Computed values

According to r²SCAN-D4//ωB97X-D3(BJ), the gas-phase ion-pair formation e⁻ + MnCp(CO)(N2) → MnCp(CO)⁻ + N2⁺ + e⁻ (remark: not checked against measurements; a ground state's spin is unsure) has a thermochemical threshold at 0 K of 15.48 eV. At the r²SCAN-D4//ωB97X-D3(BJ) level, the gas-phase dissociative electron attachment e⁻ + AsH2(hmds) → AsH2⁻ + hmds (hmds: bis(trimethylsilyl)amido) (remark: not checked against measurements) shows a thermochemical threshold at 0 K of 1.48 eV. At the CCSD(T)//ωB97X-D3(BJ) level, the gas-phase dissociative electron attachment e⁻ + SnMe3(O2CH) → SnMe3 + O2CH⁻ (remark: not checked against measurements) shows a thermochemical threshold at 0 K of 0.87 eV. According to r²SCAN-D4//ωB97X-D3(BJ), the gas-phase dissociative electron attachment e⁻ + As(NH2)(OtBu)2 → As(NH2)(OtBu)⁻ + OtBu (remark: not checked against measurements) has a thermochemical threshold at 0 K of 2.31 eV. According to B2GP-PLYP-D3(BJ)//ωB97X-D3(BJ), the gas-phase ion-pair formation e⁻ + BMe2(SiMe3) → BMe2⁺ + SiMe3⁻ + e⁻ (remark: not checked against measurements) has a thermochemical threshold at 0 K of 8.78 eV. According to CCSD(T)//ωB97X-D3(BJ), the gas-phase dissociative ionization e⁻ + SiF2(NHtBu) → SiF2 + NHtBu⁺ (rearranged) + 2 e⁻ (remark: not checked against measurements) has a thermochemical threshold at 0 K of 7.36 eV. At the ωB97M-V//ωB97X-D3(BJ) level, the gas-phase ion-pair formation e⁻ + Fe(dmbd)(CO)3 → Fe(CO)3⁻ + dmbd⁺ + e⁻ (dmbd: 2,3-dimethylbutadiene) (remark: not checked against measurements; the double hybrid and the other functionals disagree; a ground state's spin is unsure) shows a thermochemical threshold at 0 K of 9.45 eV. At the PBE0-D3(BJ)//ωB97X-D3(BJ) level, the gas-phase ion-pair formation e⁻ + Sc(NHMe)3 → Sc(NHMe)2⁺ + NHMe⁻ + e⁻ (remark: not checked against measurements) shows a thermochemical threshold at 0 K of 9.05 eV. At the r²SCAN-D4//ωB97X-D3(BJ) level, the gas-phase dissociative electron attachment e⁻ + IrCp(vtms)(CO) → IrCp(CO)⁻ + SiMe3(vinyl) (vtms: vinyltrimethylsilane) (remark: not checked against measurements) shows a thermochemical threshold at 0 K of 1.08 eV. According to CCSD(T)//ωB97X-D3(BJ), the Ta(NH$_2$)$_4$⁺ + NH$_2$⁻ channel in the electron-impact ion-pair dissociation of gas-phase Ta(NH$_2$)$_5$ (remark: not checked against measurements) has a thermochemical threshold at 0 K of 7.94 eV. At the PBE0-D3(BJ)//ωB97X-D3(BJ) level, the gas-phase ion-pair formation e⁻ + NbCl5(NCMe) → NbCl5⁻ + MeCN⁺ + e⁻ (NCMe: acetonitrile) (remark: not checked against measurements) shows a thermochemical threshold at 0 K of 9.37 eV. According to CCSD(T)//ωB97X-D3(BJ), the gas-phase dissociative electron attachment e⁻ + SnH2(NMe2)2 → SnH(NMe2)2⁻ + H (remark: not checked against measurements) has a thermochemical threshold at 0 K of 0.91 eV.